Calculated properties

| Compound | Symmetry | System | Theory | Surface formation energy [J/m2] |
|---|---|---|---|---|
| Ga2GeTe | I-42d | (110) surface, 8.4 Å film | DFT (PBEsol) | 0.58 |